ordered Ga₀.₄Al₀.₆P (space group Cm, #8), +1.5% uniaxial deformation along [100] by DFT (PBEsol) → median optical excitation energy 4.509 eV, energy relative to the unstrained structure 1.995 meV/atom, σ (uniaxial, tension positive) 2.156 GPa
BaPt2Si (space group Pmmn) by WC → mean density of states in a window of roughly ±0.2 eV centred on EF 0.365 states/eV per atom
LaCsSTe (space group R3m, #160) by SevenNet-0 (machine-learned potential) → enthalpy of formation -1.71 eV/atom
Pd7Al3 (space group C2/m) by r²SCAN+SOC (remark: doubtful: it includes the strain energy of another functional's geometry) → enthalpy of formation -0.76 eV/atom
Mo₂VZrN₄ (space group P2/m, #10), ordering with P2/m symmetry, 44% of pairs unlike by DFT (PBEsol) → mean density of states in a window of roughly ±0.4 eV centred on EF 0.453 states/eV per atom
CaP₂GeO₆ (space group R3̄, #148) by r2SCAN meta-GGA (remark: doubtful: the cell's symmetry or starting geometry may have kept it from a lower structure) → Hill-averaged shear modulus GH 21.95 GPa, polycrystalline Young's modulus (Hill) 59.43 GPa, elastic stiffness c11 125.5 GPa, elastic stiffness c12 68.52 GPa, elastic stiffness c13 61.29 GPa, elastic stiffness c33 58.82 GPa
AlPSnS (space group P3m1) by HSE06+D3 → incompressibility 29 GPa
Zn₂HgPbTe₂Se₂ (space group P1, #1) by MACE-MPA-0 (machine-learned potential) (remark: without LO-TO splitting) → highest phonon wavenumber at q = 0 (without LO–TO splitting) 186 cm⁻¹